First-principles data

We ran r2SCAN+rVV10 on platinum cluster containing 6 atoms, supported on copper(100) (lowest flat-lying form) and found that its minimum Pt-Pt interatomic distance in the cluster is 2.58 Å, its d_min(Cu_surf) is 2.48 Å, its overall charge state of the cluster from Bader charge analysis is -1.92 e, its cluster net spin magnetic moment from Hirshfeld analysis is 0.0 μB and its cluster–support adhesion energy, E_adh (gas-phase cluster fixed in the adsorbed geometry as reference, positive for binding) is 16.66 eV.

We ran r2SCAN+rVV10 on a 3-atom Pt cluster on Ru(0001), with a full layer of H in fcc hollows (lowest form found, including any reaction with the surface) (remark: it reacts with the surface, and a lower structure may well be missing) and found that its minimum Pt-Pt interatomic distance in the cluster is 2.69 Å, its d_min(H_surf) is 1.65 Å, its overall charge state of the cluster from Bader charge analysis is -0.15 e, its cluster net spin magnetic moment from Hirshfeld analysis is 0.0 μB and its cluster–support adhesion energy, E_adh (gas-phase cluster fixed in the adsorbed geometry as reference, positive for binding) is 10.28 eV.